Compound & System & Functional & net Bader charge on As in the ground state [e] & Bader charge difference Δq of As (defective minus pristine crystal) [e] \\
\hline
cubic aluminum arsenide & Ti on the Al site (Ti$_\text{Al}$), charge +1, atom: As with 1 Ti at 2.47 Å and 3 Al at 2.49 to 2.50 Å, 2.5 Å from the defect & r²SCAN & -1.74 & 0.25 \\